Mg3CdZn4O8 (C2) by HSE06 → calculated widest gap near the Fermi level 3.212 eV, calculated gap between filled and empty levels 3.212 eV